{"compound": "nickel(II) hexafluorosilicate", "space_group": "P4/mmm", "method": "LDA", "density of states within about 0.2 eV of the Fermi level [states/eV per atom]": 0.361, "spin polarisation near the Fermi level [%]": -73.01, "largest spin moment on one atom [μB]": 1.030}